- Cd₁₂SSe₉Te₂ (Cm, monoclinic): DFT (LDA) (remark: doubtful: it includes the strain energy of another functional's geometry) mixing energy relative to Cd₄Se₃Te and Cd₄Se₃S in the Cm structure -2.654 meV per atom